- ZnCdMgSe$_{2}$S (space group C2): DFT (LDA) (remark: doubtful: it includes the strain energy of another functional's geometry) MgCdZnS$_{3}$–MgCdZnSe$_{3}$ mixing energy (Imm2 endmembers as reference) 6.284 meV/atom